Computed values

| compound | symmetry | functional | remark | result |
|---|---|---|---|---|
| ZrCo2P2 | P-3m1 | MACE-MPA-0 (machine-learned potential) | - | elastic stiffness coefficient c44 97.50 GPa; Poisson's ratio from the Hill-averaged bulk and shear moduli 0.289; longitudinal acoustic velocity (polycrystalline average) 6.266 km s⁻¹; polycrystalline shear wave velocity 3.412 km s⁻¹; elastic Debye temperature θD 469.0 K |
| chalcopyrite CuBS₂ | - | MS2 | doubtful: it includes the strain energy of another functional's geometry | formation energy -0.37 eV/atom |